Calculated properties

* ZnSiPAs (space group R3m, no. 160), (0001) biaxial strain, ε = -1%: DFT-PBEsol calculated energy band gap 0.00 eV